DFT results

Calculations on Si substituting for Al in BaCuZnAl [R3m] (1 in 8) with DFT (r2SCAN) yield a N(E) within ~0.4 eV of EF of 0.524 states/eV per atom.

Calculations on Sc5YSiSe3S2 [#8] with DFT (LDA) (remark: doubtful: it includes the strain energy of another functional's geometry) yield a ΔHf of -1.82 eV/atom.

With DFT (r2SCAN), we obtain for a (10-11)-oriented surface of CrV4 [#166] (film thickness 10.3 Å) a N(E) within ~0.2 eV of EF of 1.195 states/eV per atom.

With DFT (r2SCAN), we obtain for a neutral Ti-on-Pt antisite (site 2 of 4) in Ti2Pt9Ge [P4/mmm] (24-atom cell, from the pure elements) a formation energy of 0.00 eV.

With DFT (PBEsol), we obtain for neutral Y on the Bi site (Y_{Bi}) in Bi3Y4 [#220] (in the yttrium-rich limit, using a cell of 28 atoms) a formation energy of 1.50 eV.

With hybrid DFT (HSE06), we obtain for a (110)-oriented surface of CoRuHfSc [#99] (film thickness 6.7 Å) a N(E) within ~0.2 eV of EF of 0.516 states/eV per atom, a spin polarisation near the Fermi level of -9.21 % and a largest local spin magnetic moment μ_spin of 1.632 μB.

Calculations on a (010)-oriented surface of SnBi2FeO6 [#14] (film thickness 12.0 Å) with DFT (PBEsol) yield an E_vac − E_VBM of 4.10 eV.

With hybrid DFT (HSE06), we obtain for Pt3NiCo2Cr2 [#69] (remark: doubtful: the cell isn't fully relaxed) a volume per atom of 14.1 Å³ per atom.